Compound	Space group	Functional	E_surf [J/m²]
(111) Nb3Ta surface	Fm-3m	r2SCAN meta-GGA	2.6
(015) Cr3B4 surface	Immm	r2SCAN meta-GGA	2.6